Calculated properties

DFT-r2SCAN run on Ga2AlSb3 in Cm (remark: doubtful: it includes the strain energy of another functional's geometry) finished: formation energy = -0.23 eV atom⁻¹
PBE+rVV10L run on HfTiNbVO8 in Cm (remark: doubtful: it includes the strain energy of another functional's geometry) finished: formation energy = -2.94 eV atom⁻¹
DFT-r2SCAN run on TiCu2Al in P4mm finished: formation energy = -0.22 eV atom⁻¹
PET-MAD-S 1.6 (machine-learned potential) run on Li4PH in I41/a finished: formation energy = -0.59 eV atom⁻¹